amorphous InGaZnO4 of low density (5.24 g/cm³), Zn atom (with a share of the trapped electrons; neighbours O at 1.93, 1.97 and 2.09 Å; nearest metal Ga at 2.51 Å; 1.72 Å from the defect) at an O vacancy (charge 0; the missing O was bonded to 1 In, 1 Ga and 1 Zn; nearest metals Ga at 1.5 Å, Zn at 1.7 Å, In at 2.3 Å, Zn at 3.0 Å and Zn at 3.2 Å) / LAK on r2SCAN geometries (remark: such values missed their lab check; a learned potential made the glass; the structure isn't a minimum in HSE06) / C_Q (e²qQ/h) of ⁶⁷Zn -15.3 MHz / η (EFG) 0.65
amorphous Ga-Zn-O with Ga:Zn = 1:1, Zn atom (bonded to 4 O at 1.90 to 2.22 Å), sample 2, generated by quenching, no defect introduced / LAK on r2SCAN geometries (remark: such values missed their lab check; a learned potential made the glass; the sign means little, as η is near 1) / C_Q (e²qQ/h) of ⁶⁷Zn 29.2 MHz
non-crystalline In–Ga–Zn oxide with [In]:[Ga]:[Zn] = 5:1:6, Zn atom (bonded to 4 O; 3.23 Å from the defect) at an O vacancy (charge 0; the missing O was bonded to 2 In and 1 Ga; nearest metals Ga at 1.5 Å, In at 1.8 Å, Zn at 3.2 Å, In at 3.3 Å and Zn at 3.4 Å) / LAK on r2SCAN geometries (remark: such values missed their lab check; a learned potential made the glass; includes a lasting rearrangement of the glass) / C_Q (e²qQ/h) of ⁶⁷Zn 27.4 MHz
amorphous Ga-Zn-O with Ga:Zn = 1:5, Zn atom (bonded to 4 O; 3.98 Å from the defect) at an O vacancy holding one H (charge +1; as H on metal; the missing O was bonded to 2 Ga and 1 Zn; nearest metals Ga at 1.7 Å, Zn at 1.8 Å, Ga at 3.0 Å, Zn at 3.5 Å and Zn at 3.5 Å) / r²SCAN (remark: such values missed their lab check; a learned potential made the glass; includes a lasting rearrangement of the glass) / C_Q (e²qQ/h) of ⁶⁷Zn 25.2 MHz / η (EFG) 0.36
non-crystalline In–Ga–Zn oxide with [In]:[Ga]:[Zn] = 3:1:1, Zn atom (bonded to 4 O at 1.95 to 2.04 Å), sample 4, generated by quenching, no defect introduced / r2SCAN with semicore states (remark: such values missed their lab check; a learned potential made the glass) / C_Q (e²qQ/h) of ⁶⁷Zn -15.0 MHz
non-crystalline In–Ga–Zn oxide with [In]:[Ga]:[Zn] = 2:1:1, Zn atom (bonded to 4 O; 3.53 Å from the defect) at interstitial H (charge +1; as a hydroxyl; nearest metals Ga at 2.5 Å, In at 2.7 Å, In at 3.0 Å, In at 3.3 Å and Zn at 3.5 Å) / LAK on r2SCAN geometries (remark: such values missed their lab check; a learned potential made the glass) / C_Q (e²qQ/h) of ⁶⁷Zn 26.7 MHz
amorphous In-Zn-O with In:Zn = 1:2, Zn atom (bonded to 4 O; 4.00 Å from the defect) at interstitial H (charge -1; as H on metal; nearest metals In at 1.9 Å, In at 1.9 Å, In at 3.1 Å, Zn at 3.1 Å and Zn at 3.2 Å) / r²SCAN (remark: such values missed their lab check; a learned potential made the glass; usually not the lowest form at this charge) / C_Q (e²qQ/h) of ⁶⁷Zn -15.2 MHz / η (EFG) 0.26
non-crystalline In–Ga–Zn oxide with [In]:[Ga]:[Zn] = 1:1:2, Zn atom (bonded to 4 O at 1.93 to 2.09 Å) (the higher in coupling of 2 such), sample 6, generated by quenching, no defect introduced / HSE06 on r2SCAN geometries (remark: such values missed their lab check; a learned potential made the glass) / C_Q (e²qQ/h) of ⁶⁷Zn 31.9 MHz